Simulation summary

[r2SCAN] Ba2YPd3Sb4 [C222], Ag substituting for Pd (4-fold site), 1 in 9: energy of substitution = 0.27 eV